formula  case  functional  remark  Co 2p3/2 binding energy (referenced to the Fermi level, calibrated to one measured line) [eV]
adsorbate-free Co(0001)  surface Co atom (bonded to 9 Co, and to C of the adsorbate; level with the adsorbate-free surface's top heavy atom; one of 6 alike) beside reacted GaMe3 (split into CH3Ga (on Co) and 2 × CH3 (on Co)), coverage 1.19 per nm²  PBEsol ΔSCF on r2SCAN+rVV10 geometries  its lab check passed, but had no case like this; its calibration, in a metal, may not carry over; other products may be lower; about the mean of a spin-split line  778.20
CoSi₂(111) (bare, Si-Co-Si termination)  surface Co atom (bonded to 7 Si, and to Si of the adsorbate; 0.6 Å below the adsorbate-free surface's top heavy atom) beside intact adsorbed SiH2, coverage 0.91 per nm²  RPBE ΔSCF on r2SCAN+rVV10 geometries  its lab check passed, but had no case like this; its calibration, in a metal, may not carry over  778.49